{"formula": "TaV3Pd4", "sg": "Amm2", "xc": "PBEsol", "density of states within about 0.4 eV of the Fermi level [states/eV per atom]": 0.900, "energy relative to the I4mm order [meV/atom]": -13.40}
{"formula": "HfNbSi4C6", "sg": "Cm", "xc": "LDA", "density of states within about 0.4 eV of the Fermi level [states/eV per atom]": 0.305}
{"formula": "Ti4CoCu8Al3", "sg": "P4/mmm", "xc": "HSE06", "remark": "doubtful: the cell isn't fully relaxed", "density of states within about 0.4 eV of the Fermi level [states/eV per atom]": 0.406, "spin polarisation near the Fermi level [%]": 6.95, "largest spin moment on one atom [μB]": 2.358}
{"formula": "Nb4GaC3", "sg": "P63/mmc", "case": "+1.6% biaxial strain in the (0001) plane", "xc": "PBEsol", "density of states within about 0.4 eV of the Fermi level [states/eV per atom]": 0.308, "energy relative to the unstrained cell [meV/atom]": 8.739, "mean in-plane stress, positive in tension [GPa]": 7.130}